We ran r2SCAN+rVV10//rev-vdW-DF2 on the reaction MoCl5(g) + 13/2 Si2Cl6(g) → MoSi2(s) + 11 SiCl4(g) (remark: this method missed its lab check, putting depositions too far uphill) and found that its reaction energy without zero-point or thermal corrections is -5.65 eV, its Gibbs reaction energy at 200 °C, all gases at 1 bar each is -7.36 eV, its Gibbs reaction energy at 300 °C, all gases at 1 bar each is -7.66 eV and its Gibbs reaction energy at 400 °C, all gases at 1 bar each is -7.95 eV.

We ran DFT-LDA on wurtzite Al0.75Sc0.25N co-doped with Be on 2.08% of cation sites and O on 2.08% of anion sites (stress-free, one quasi-random Al35Sc12BeN47O cell, single domain) (remark: not checked against measurements) and found that its piezoelectric constant e33 is 2.52 C m⁻², its piezoelectric constant e31 is -0.76 C m⁻², its piezoelectric constant e15 is -0.27 C m⁻² and its effective thin-film piezoelectric coefficient e31,f is -2.27 C m⁻².

We ran r2SCAN+rVV10 on the reaction Si-O + HF → Si-F + H-O of one molecule with one Si-O bond in Al2SiO5 with an amorphous structure (at one 1.58 Å bond picked for a low transition state, with the attacked Si bonded to 4 O, and the leaving O to 1 Si and 1 Al at an angle of 142° to the bond) (remark: a learned potential made the glass; other bonds change too; the highest of 4 saddles; the H passes by way of another atom; the attacked bond doesn't fully break) and found that its ZPE correction to the TS energy (relative to the gas-phase molecule and the empty glass) is 0.10 eV.

We ran DD-r2SCAN on N in an interstitial position (N(i)) in IGZO (InGaZnO4) (space group #10) (with its cations ordered, net spin 0 μB at charge +3 and 1 μB at charge +2) (remark: an unsure charge correction; such values missed their lab check) and found that its Franck–Condon relaxation energy in charge state +3 after a vertical transition from charge state +2 is 1.45 eV, its electron–phonon coupling strength (Huang–Rhys factor) in charge state +3, from the geometry of charge state +2 is 43, its effective phonon energy ħΩ in charge state +3, along the +3/+2 configuration coordinate is 30 meV, its Franck–Condon relaxation energy in charge state +2 after a vertical transition from charge state +3 is 1.59 eV, its electron–phonon coupling strength (Huang–Rhys factor) in charge state +2, from the geometry of charge state +3 is 47 and its effective phonon energy ħΩ in charge state +2, along the +3/+2 configuration coordinate is 30 meV.

We ran rev-vdW-DF2 on the reaction acac* → CH3C(CH)O* + CH3CO* on Ru(10-15) (acac: acetylacetonate) (remark: not checked against measurements) and found that its surface reaction energy ΔE, each adsorbate in its own cell is 0.04 eV.

When the reaction Ta((CH3)3CNH)(NH)* → Ta((CH3)3CN)(NH)* + H* on N-terminated ε-TaN(10-11) is calculated with optB88-vdW//rev-vdW-DF2 (remark: the same calculation in rev-vdW-DF2 missed its lab check), the reaction barrier measured from the adsorbed reactant is 0.88 eV.

We ran DFT (PBEsol) on the [1-11]-oriented step edge on the (110) face of ruthenium aluminide (RuAl) (space group #221) (unreconstructed, one layer high, from the vicinal (6 5 -1) surface with terraces 13.4 Å wide, for the Al atom with 12 neighbours within 3.09 Å) and found that its z − z_bulk (z along the outward normal of the vicinal surface) is 0.02 Å and its average change from bulk in the lengths of bonds to neighboring atoms is -0.1 %.

When the gas-phase dissociative ionization e⁻ + SbHF2 → SbHF⁺ + F + 2 e⁻ is calculated with ωB97M-V//ωB97X-D3(BJ) (remark: not checked against measurements), the 0 K thermochemical limit for the reaction is 13.27 eV.

We ran transition-state theory with Eckart tunneling on r2SCAN-D4//ωB97X-D3(BJ) on the gas-phase abstraction Ni(acac)2 + H → Ni(CH3C(O)CHC(CH2)O)(acac) + H2 (acac: acetylacetonate) (remark: not checked against measurements; a ground state's spin is unsure) and found that its common logarithm of the high-pressure limiting rate coefficient in cm³ molecule⁻¹ s⁻¹ at 100 °C is -11.1, its common logarithm of the high-pressure limiting rate coefficient in cm³ molecule⁻¹ s⁻¹ at 200 °C is -11.0, its common logarithm of the high-pressure limiting rate coefficient in cm³ molecule⁻¹ s⁻¹ at 300 °C is -10.9 and its common logarithm of the high-pressure limiting rate coefficient in cm³ molecule⁻¹ s⁻¹ at 400 °C is -10.9.

When the gas-phase ion-pair formation e⁻ + Ti(OMe)4(OH2) → Ti(OMe)3(OH2)⁺ + OCH3⁻ + e⁻ is calculated with B2GP-PLYP-D3(BJ)//ωB97X-D3(BJ) (remark: not checked against measurements), the 0 K thermochemical limit for the reaction is 7.63 eV.

We ran DFT (PBEsol) on a P atom occupying a Zn lattice site (PZn) in zinc(II) oxide (ZnO) (charge +3) and found that its P-O bond length (4 nearest O atoms) is 1.58 Å and its harmonic phosphorus–oxygen stretch constant for the 4 closest oxygen atoms is 23.3 eV/Å².

We ran PBEsol ΔSCF on r2SCAN+rVV10 geometries on an N atom (bonded to 2 C and Al) of intact adsorbed Al(NMe2)3 on α-cristobalite SiO2(101) with 4.9 single silanols per nm² (coverage 0.61 per nm²) (remark: its lab check passed, but had no case like this; at best metastable, as a reacted form is lower) and found that its nitrogen 1s ionisation energy referred to the adsorbate-free surface's vacuum level after calibration against a single measured line is 403.40 eV.

When the reaction SiH3OC(CH3)(CHC(CH3)(O))* → SiH2OC(CH3)(CHC(CH3)(O))* + H* on Ir(211) is calculated with optB88-vdW//rev-vdW-DF2 (remark: the same calculation in rev-vdW-DF2 missed its lab check; it probably has a faster way to split; the saddle is mainly another motion than the bond's breaking), the E_a,app (from the gas-phase reactant) is -2.56 eV.

When dissociation of adsorbed CH2CHCH into adsorbed CHCHCH and an adsorbed H atom on Ni-terminated δ-Ni2Si(100) (axes b < a < c) is calculated with harmonic transition-state theory on rev-vdW-DF2 (remark: this method missed its lab check on barriers), the log10 of the rate constant of the forward reaction in s⁻¹ at 200 °C is 8.5, the log10 of the rate constant of the forward reaction in s⁻¹ at 300 °C is 9.2, the log10 of the rate constant of the forward reaction in s⁻¹ at 400 °C is 9.8 and the log10 of the reverse rate coefficient in s⁻¹ per surface site at 300 °C, for unit coverages of the reacting species is 8.6.

We ran r2SCAN with HSE06 band edges on interstitial N in monoclinic ZrO2 (space group P21/c) (in the growth that favours it most, with chemical potentials relative to the elements of -1.03 eV for N) (remark: a lower state may be missing; not checked against measurements) and found that its formation energy (charge +3, Fermi level at VBM) is 0.05 eV, its formation energy (charge +2, Fermi level at VBM) is 1.10 eV, its formation energy (charge +1, Fermi level at VBM) is 3.06 eV, its formation energy (charge 0, Fermi level at VBM) is 5.44 eV, its formation energy (charge -1, Fermi level at VBM) is 7.96 eV and its formation energy (charge -2, Fermi level at VBM) is 12.22 eV.

We ran ωB97X-D3(BJ) on the homogeneous gas reaction MoOCl3 + SiH3 → MoOCl2 + SiH3Cl (abstraction route) and found that its reaction entropy change ΔS at 298 K and a pressure of 1 bar is -4.3 J/(mol K) and its change in zero-point energy on reaction is 9.1 kJ/mol.

We ran optB88-vdW//rev-vdW-DF2 on the reaction Ti(CH3CH(CH3)OH)(CH3CH(CH3)O)3(NH)* → Ti(CH3CH(CH3)O)3(NH)* + CH3CH(CH3)OH* on N/Ti-terminated TiN(100) (remark: this method puts whole depositions too far uphill) and found that its surface reaction energy ΔE, each adsorbate in its own cell is -0.07 eV.

We ran r2SCAN meta-GGA on S on O's site next to interstitial H in monoclinic HfO2 (space group P21/c) (charge +1, on the O site with 3 Hf at 2.04 to 2.14 Å, atom: S with 5 Hf at 2.37 to 3.20 Å and 8 O at 2.67 to 3.02 Å, part of the defect) and found that its QTAIM atomic charge of S in the ground state is -1.11 e.

When Al_5 on single-layer MoS2 (unreacted with the surface) is calculated with DFT (PBEsol) (remark: the same calculation in r2SCAN+rVV10 missed its lab check; a larger cell may hold a lower, longer shape), the energy of the heaped or upright form less the flat-lying form is -0.18 eV.

When an In atom (bonded to 5 O; 3.89 Å from the defect) at interstitial H (charge -1; as a hydroxyl; nearest metals In at 2.6 Å, In at 2.7 Å, In at 2.7 Å, Zn at 2.9 Å and Zn at 3.1 Å) in amorphous indium zinc oxide with an atomic In:Zn ratio of 1:1 is calculated with LAK on r2SCAN geometries (remark: such values missed their lab check, which had only other elements; a learned potential made the glass; metals trap two of the electrons, and in HSE06 such forms are almost never as stable as charge +1; includes a lasting rearrangement of the glass), the C_Q(¹¹⁵In) is -229 MHz.

We ran HSE06//r2SCAN+rVV10 on the removal of one surface atom as SiCl(g) on silicon (110), monolayer hydrogen-terminated (one H per top Si atom), after 4.8 H per nm² are replaced by chlorine (1.25 nm² cell) (remark: not checked against measurements; an upper bound) and found that its removal energy at the easiest site found, with any ligands taken from the surface is 5.26 eV.

When a Zn atom (bonded to 4 O; 3.78 Å from the defect) at interstitial H (charge -1; as a hydroxyl; nearest metals Zn at 2.5 Å, Zn at 2.6 Å, Zn at 2.7 Å, Zn at 3.0 Å and Zn at 3.0 Å) in amorphous Ga-Zn oxide (Ga:Zn = 1:5) is calculated with r2SCAN meta-GGA (remark: such values missed their lab check; a learned potential made the glass; it may ionize in a larger cell; metals trap two of the electrons, and in HSE06 such forms are almost never as stable as charge +1), the C_Q(⁶⁷Zn) is -18.3 MHz and the quadrupolar asymmetry is 0.55.

When cleavage of the BO–OH bond in gas-phase BO(OH) is calculated with r2SCAN-D4//ωB97X-D3(BJ) (remark: not checked against measurements), the BDE(0 K) is 5.92 eV.

When a water molecule taken up intact or as two OH groups by an amorphous oxide of indium, gallium and zinc in the atomic ratio 2:1:1 (at a site beside a void where it rests at charge 0 as two hydroxyls, with O bonded to Ga at 1.86 Å, Zn at 1.95 Å, and O bonded to Ga at 2.03 Å, Zn at 2.05 Å, In at 2.21 Å, Fermi level at the conduction band minimum, against water vapour) is calculated with DD-PBE0 (remark: a learned potential made the glass; not checked against measurements, and a related check on crystals missed; without dispersion; one site in one model), the ΔE_f (charge 0) is -0.59 eV.